Computed values

| compound | symmetry | system | theory | remark | E_surf [J/m²] |
|---|---|---|---|---|---|
| AgAl₃ (010) | Pmmn, no. 59 | 6.0 Å film | r²SCAN+rVV10 | doubtful: it includes the strain energy of another functional's geometry | 1.28 |
| CsKS (100) | P4/nmm, no. 129 | 7.6 Å film | PET-MAD-S 1.6+D3(BJ) (machine-learned potential) | - | 0.40 |
| BaAuSn (11-20) | P-6m2, no. 187 | 9.8 Å film | DFT (PBEsol) | - | 0.75 |
| NaO₂Cl (100) | C2/c, no. 15 | 5.8 Å film | DFT-LDA | doubtful: it includes the strain energy of another functional's geometry | 0.27 |
| CdSn₅Se₆ (010) | C2/m, no. 12 | 18.8 Å film | LAK | doubtful: it includes the strain energy of another functional's geometry | 0.17 |
| Sr₃Al₂Sn₂ (100) | Immm, no. 71 | 8.9 Å film | rev-vdW-DF2 | doubtful: it includes the strain energy of another functional's geometry | 0.88 |
| BaSrPdAl (11-20) | R3m, no. 160 | 4.4 Å film | PET-OMat-S (machine-learned potential) | - | 0.45 |
| SrZnGa (11-20) | P6₃/mmc, no. 194 | 6.8 Å film | hybrid DFT (HSE06) | doubtful: it includes the strain energy of another functional's geometry | 0.86 |
| NiAg2Zn5 | I4/mmm | (100) surface, 4.0 Å film | MACE-MPA-0 (machine-learned potential) | - | 0.90 |
| BaNiSi (001) | Cmce, no. 64 | 11.3 Å film | BEEF-vdW | doubtful: it includes the strain energy of another functional's geometry | 1.09 |
| CrSbS₃ (chromium antimony trisulfide) | Pnma, no. 62 | (001) surface plane, 18.8 Å film | DFT (r2SCAN) | - | 0.15 |
| TaSi₂C₃ (100) | I-4m2, no. 119 | 7.9 Å film | DFT (PBEsol) | - | 2.04 |
| TiRh₅Zn₂ (100) | I4/mmm, no. 139 | 7.8 Å film | hybrid DFT (HSE06) | doubtful: it includes the strain energy of another functional's geometry | 2.20 |
| wurtzite-derived zinc titanium nitride (010) | - | 6.5 Å film | DFT (r2SCAN) | - | 1.79 |
| In₂AuCoSb₂ (11-20) | R-3m, no. 166 | 6.7 Å film | DFT (r2SCAN) | - | 0.69 |
| Ta₃W₄Mo₂ (0001) | P-3m1, no. 164 | 16.5 Å film | DFT (PBEsol) | - | 3.57 |
| AgBi₂Se₃Cl (010) | P2₁/m, no. 11 | 6.1 Å film | DFT (PBEsol) | - | 0.48 |
| Hf₂TiNi (110) | P4/mmm, no. 123 | 4.4 Å film | DFT (r2SCAN) | - | 1.65 |
| Ta₂WMo₈ (100) | C2/m, no. 12 | 15.5 Å film | r²SCAN+SOC | doubtful: it includes the strain energy of another functional's geometry | 3.46 |
| KNaZnO₂ (110) | C2/c, no. 15 | 9.7 Å film | DFT (r2SCAN) | - | 0.64 |
| TaMo₃C₂N₂ (11-20) | P-6m2, no. 187 | 5.8 Å film | DFT (r2SCAN) | - | 2.98 |
| MgZrPdCu | F-43m | (110) surface, 9.1 Å film | PET-OMat-S (machine-learned potential) | - | 1.31 |
| LiTiSi₂O₆ pyroxene (001) | - | 5.0 Å film | DFT (PBEsol) | - | 1.53 |
| WInO₄ (010) | Cmmm, no. 65 | 14.1 Å film | DFT (PBEsol) | - | 0.68 |